Crystal  Symmetry  Case  Functional  V/N [A^3/atom]
yttrium scandium aluminum nitride YScAlN3  C2/m, No. 12  under 6 GPa pressure  PET-OMAD-S (machine-learned potential)  11.1
palladium platinum nickel silicide PdPt2Ni3Si6  P4mm, No. 99  -  PBEsol  12.9
Lu3NTe3  P-62m, No. 189  -  PET-OMat-S (machine-learned potential)  27.0
intermetallic Lu4CoSn8  Pmm2, No. 25  biaxially strained by +0.5% in the (001) plane  r2SCAN  24.0